According to HSE, B20 CrGe (+0.75% uniaxial strain along [111]) has an electronic density of states near the Fermi level (within about 0.2 eV) of 0.376 states/eV per atom, a spin polarization near E_F of -6.81 %, a largest local magnetic moment (spin contribution) of 3.668 μB, a strain energy of -3.731 meV atom⁻¹ and a uniaxial stress σ (positive in tension) of -1.518 GPa.
According to MACE-MPA-0 (machine-learned potential), tetragonal CrPt6Cu [#139] has an average volume per atom of 14.9 Å³ per atom.
At the PET-OMat-S (machine-learned potential) level, CuAgAl2S3Te [Cm] shows an average volume per atom of 22.0 Å³ per atom.
According to r²SCAN, trigonal Ta3V7FeAl [#156] has a crystallographic density D_x of 9.438 g/cm³, an average nearest-neighbor distance of 2.577 Å, an a of 5.011 Å, a c lattice constant of 7.948 Å and a mean radius of the first coordination shell around the vanadium site of 2.644 Å.